{"formula": "trigonal Ge2S2SnTe", "sg": "P3m1", "xc": "HSE06", "theoretical smallest direct gap [eV]": 0.805}
{"formula": "monoclinic Fe2IrPt3Rh3", "sg": "Cm", "case": "(010) in-plane biaxial strain of +1.5%", "xc": "GGA-PBEsol", "remark": "not the ground state", "longest distance from Rh to its first shell of neighbours [Å]": 2.775, "strain normal to the (010) plane [%]": -1.707}
{"formula": "Co6BPb2", "sg": "P-62m", "xc": "BLYP", "net moment [μB per atom]": 0.73}
{"formula": "rhombohedral In2O4Sr3Te2", "sg": "R-3m", "xc": "rVV10", "lattice constant a [Å]": 3.655, "lattice constant c [Å]": 59.56, "density [g/cm³]": 5.867, "mean distance to the nearest neighbour [Å]": 2.683, "shortest distance from Sr to its first shell of neighbours [Å]": 2.550, "longest distance from Sr to its first shell of neighbours [Å]": 2.593}
{"formula": "orthorhombic Ag3Cu2Mn3", "sg": "Immm", "xc": "r²SCAN", "density [g/cm³]": 8.373, "mean distance to the nearest neighbour [Å]": 2.687, "lattice constant a [Å]": 3.888, "lattice constant b [Å]": 3.987, "lattice constant c [Å]": 15.75, "mean distance from the Ag site to its 12 nearest neighbours [Å]": 2.810}
{"formula": "monoclinic Cd4O8SiSn", "sg": "P2/m", "case": "under an applied pressure of 3 GPa", "xc": "r²SCAN", "remark": "doubtful", "hole mass (harmonic mean over directions) [m_e]": 5.475}
{"formula": "monoclinic AlNi3Pd2", "sg": "C2/m", "case": "in the Ni3Cu2Al lattice", "xc": "TASK", "density of states within about 0.2 eV of the Fermi level [states/eV per atom]": 0.833}
{"formula": "tetragonal Mo4N4Ta", "sg": "I4/m", "xc": "GGA-PBEsol", "remark": "without LO-TO splitting", "top optical phonon [cm⁻¹]": 578}